Calculated properties

| formula | system | method | remark | adsorption energy (negative if bound) [eV] |
|---|---|---|---|---|
| MoCl5 on the bare AlN(10-10) surface | molecular adsorption, coverage 1.08 nm⁻² | r²SCAN+rVV10 | not checked against measurements; partly dissociated, with a bond stretched by over 18%; at best metastable, as a reacted form is lower in r2SCAN+rVV10 | -6.05 |